RPBE//rev-vdW-DF2 run on the reaction N2H4* → NH2NH* + H* on Rh(111) precovered with 3.0 CH2CHCH2 per nm², 1.01 nm² cell finished: activation barrier from the adsorbed reactant = 0.92 eV, reverse activation barrier from the separately adsorbed products = 1.03 eV, energy of the transition state less that on the clean surface, both relative to the gas = 0.68 eV
optB88-vdW//rev-vdW-DF2 run on decomposition of adsorbed CHOH to adsorbed CH and adsorbed OH on Co/Si-terminated CoSi₂(110) (remark: the same calculation in rev-vdW-DF2 missed its lab check) finished: activation barrier from the adsorbed reactant = 0.65 eV
optB88-vdW//rev-vdW-DF2 run on reaction SiClF₂(a) → SiClF(a) + F(a) on IrSi(011), Si termination, b < a < c axis convention (remark: the same calculation in rev-vdW-DF2 missed its lab check) finished: activation barrier from the adsorbed reactant = 0.30 eV
rev-vdW-DF2 run on dissociation of adsorbed CH₂C(CH₂)OH into adsorbed CH₂C(CH₂)O and H on Cu(111) (remark: this method missed its lab check) finished: activation barrier from the adsorbed reactant = 0.88 eV
r2SCAN+rVV10//rev-vdW-DF2 run on Al(CH₃)₃* dissociation to Al(CH₃)₂* + CH₃* on the Al termination of θ-CuAl₂(001) at a precoverage of 5.5 Cl atoms nm⁻², 1.46 nm² surface supercell (remark: the same calculation in rev-vdW-DF2 missed its lab check on clean surfaces' barriers; the surface itself rearranges; the layer rearranges into a higher form than its reference, and a lower one may exist) finished: activation barrier from the adsorbed reactant = 0.83 eV, energy of the transition state relative to the gas-phase reactant = -0.16 eV
RPBE//rev-vdW-DF2 run on scission of CH₃CH(CH₂)NCHCNC* into CH₃C(CH₂)NCHCNC* and H* on the (100) face of the δ phase of Ni₂Si terminated by Ni (axes b < a < c) finished: activation barrier from the adsorbed reactant = 0.80 eV
rev-vdW-DF2 run on HCl* + * → Cl* + H* on Co(0001), with * a surface site (remark: this method missed its lab check; the path may rise further; only an estimate, as no saddle converged) finished: activation barrier from the adsorbed reactant = 0.09 eV, energy of the transition state relative to the gas-phase reactant = -0.14 eV
optB88-vdW//rev-vdW-DF2 run on the reaction Ta(N(CH3)2)3(NH)* → Ta(HN(CH3)2)(N(CH3)2)2N* on N-terminated ε-TaN(10-11) (remark: the same calculation in rev-vdW-DF2 missed its lab check) finished: activation barrier from the adsorbed reactant = 1.37 eV
r2SCAN+rVV10//rev-vdW-DF2 run on C6* chain formation from the C6* ring on ruthenium (0001), chain-C6: a chain of bare carbon atoms, ring-C6: a ring of bare carbon atoms (remark: the same calculation in rev-vdW-DF2 missed its lab check) finished: activation barrier from the adsorbed reactant = 0.76 eV
rev-vdW-DF2 run on surface reaction cyclo[C(CCH₂)CHCHCHCH](ads) → cyclo[C(CCH)CHCHCHCH](ads) + H(ads) on IrAl(110) with mixed Al/Ir termination (remark: this method missed its lab check) finished: activation barrier from the adsorbed reactant = 0.70 eV, energy of the transition state relative to the gas-phase reactant = -2.37 eV
rev-vdW-DF2 run on dissociation of TiCl* into Ti* and Cl* on Si-terminated C49 TiSi₂(021) (lattice parameters a < c < b) (remark: this method missed its lab check; the surface itself rearranges) finished: activation barrier from the adsorbed reactant = 1.21 eV
r2SCAN+rVV10//rev-vdW-DF2 run on reaction SiF* → F* + Si* on Ru/Si-terminated CsCl-type RuSi(110) (remark: the same calculation in rev-vdW-DF2 missed its lab check) finished: activation barrier from the adsorbed reactant = 1.29 eV
optB88-vdW//rev-vdW-DF2 run on the reaction SiH2* → SiH* + H* on Mo/Si-terminated tetragonal MoSi2(110) (remark: the same calculation in rev-vdW-DF2 missed its lab check; only an estimate, as no saddle converged) finished: activation barrier from the adsorbed reactant = 0.11 eV
RPBE//rev-vdW-DF2 run on the reaction CH2CHC* → CHCHC* + H* on Al-terminated RuAl(100) finished: activation barrier from the adsorbed reactant = 1.34 eV
r2SCAN+rVV10//rev-vdW-DF2 run on cleavage of hydrogen from surface-bound CH₂CHCHC, with CHCHCHC and H both staying adsorbed, on NbSi₂(10-12) terminated by silicon (remark: the same calculation in rev-vdW-DF2 missed its lab check) finished: activation barrier from the adsorbed reactant = 0.79 eV
RPBE//rev-vdW-DF2 run on bond scission in Mo(NH₂)(CO)₂* to give Mo(CO)₂* and NH₂* on a β-Mo₂N(001) slab terminated by Mo and N atoms (remark: the surface itself rearranges) finished: activation barrier from the adsorbed reactant = 1.68 eV
rev-vdW-DF2 run on dissociation of adsorbed AlHBr into adsorbed AlBr and H on Mo(110) (remark: this method missed its lab check; a bond is so stretched that an adsorbate may be little more than its pieces) finished: activation barrier from the adsorbed reactant = 0.17 eV
r2SCAN+rVV10//rev-vdW-DF2 run on cleavage of hydrogen from surface-bound SiH₃F, with SiH₂F and H both staying adsorbed, on NiSi₂(111) terminated by silicon (remark: the same calculation in rev-vdW-DF2 missed its lab check) finished: activation barrier from the adsorbed reactant = 0.69 eV, energy of the transition state relative to the gas-phase reactant = 0.44 eV
rev-vdW-DF2 run on the reaction Ni(iPr-amd)2* → Ni(iPr-amd)* + iPr-amd* on Ni/Si-terminated NiSi(111), iPr-amd: N,N'-diisopropylacetamidinate (remark: this method missed its lab check; the barrier may be far too high, as the path may not begin at the reactant's lowest pose) finished: activation barrier from the adsorbed reactant = 0.88 eV, energy of the transition state relative to the gas-phase reactant = -2.68 eV
r2SCAN+rVV10//rev-vdW-DF2 run on CH₃NH* dissociation to CH₃* + NH* on Al₃Ti(110)-Al (remark: the same calculation in rev-vdW-DF2 missed its lab check) finished: activation barrier from the adsorbed reactant = 1.87 eV
r2SCAN+rVV10//rev-vdW-DF2 run on cleavage of oxygen from surface-bound MoOCl₂, with MoCl₂ and O both staying adsorbed, on Mo₃Si(110) terminated by silicon (remark: the same calculation in rev-vdW-DF2 missed its lab check) finished: activation barrier from the adsorbed reactant = 0.35 eV
rev-vdW-DF2 run on the reaction SiN* → N* + Si* on Al/Co-terminated CoAl(110) (remark: this method missed its lab check) finished: activation barrier from the adsorbed reactant = 0.75 eV
RPBE//rev-vdW-DF2 run on the reaction CH3C(O)CC(CH3)O* → CH3CCC(CH3)O* + O* on Al/Rh-terminated RhAl(110) finished: activation barrier from the adsorbed reactant = 1.01 eV
r2SCAN+rVV10//rev-vdW-DF2 run on dissociation of adsorbed CHCHCHCCHO into adsorbed CCHCHCCHO and H on Ir(111) (remark: the same calculation in rev-vdW-DF2 missed its lab check) finished: activation barrier from the adsorbed reactant = 0.56 eV
r2SCAN+rVV10//rev-vdW-DF2 run on dissociation of adsorbed TiNI into adsorbed TiI and adsorbed N on the N/Ti-terminated (100) surface of TiN (remark: the same calculation in rev-vdW-DF2 missed its lab check) finished: activation barrier from the adsorbed reactant = 3.30 eV
rev-vdW-DF2 run on dissociation of adsorbed SiBr₃I into SiBr₃* and I* on Si-terminated t-WSi₂(112) (tetragonal) (remark: this method missed its lab check; an adsorbate has partly split) finished: activation barrier from the adsorbed reactant = 0.34 eV
rev-vdW-DF2 run on dissociation of adsorbed NCH₂CH₂N into adsorbed NCH₂CHN and H on the Al/Ni-terminated NiAl(110) surface (remark: this method missed its lab check) finished: activation barrier from the adsorbed reactant = 0.92 eV
RPBE//rev-vdW-DF2 run on cleavage of chlorine from surface-bound SiCl₂CH₃, with SiClCH₃ and Cl both staying adsorbed, on TaSi₂(10-12) terminated by silicon finished: activation barrier from the adsorbed reactant = 0.33 eV
rev-vdW-DF2 run on the reaction SiHN(CH3)2* → N(CH3)2* + SiH* on Si-terminated ZrSi2(021) (axes c < a < b) (remark: this method missed its lab check) finished: activation barrier from the adsorbed reactant = 0.34 eV
RPBE//rev-vdW-DF2 run on dissociation of adsorbed COH into adsorbed CO and H on the Al/Sc-terminated Al₃Sc(111) surface finished: activation barrier from the adsorbed reactant = 0.59 eV